| formula | space group | case | theory | closest Br-Si contact [Å] | closest Br-Ru contact [Å] | distance from Br to the nearest ideal Ru lattice site (vacant) [Å] |
|---|---|---|---|---|---|---|
| RuSi | Pm-3m | Br trapped at a vacancy of Ru, Br next to 8 Si and 4 Ru | r2SCAN | 2.38 | 2.64 | 0.53 |